With HSE, we obtain for rhombohedral YAsO3 (R3m) (in the unit cell of InAsO3) a calculated VBM–CBM gap of 5.6 eV.